At the DFT-HSE06 level, Cs3Li3P2 [R-3m] (using the Cs3Li3As2 cell parameters) (remark: without LO-TO splitting) shows a highest optical phonon frequency at Γ of 490 1/cm. According to DFT-PBEsol, RbNS3 [R3m] has a heat of formation of 0.0 eV per atom.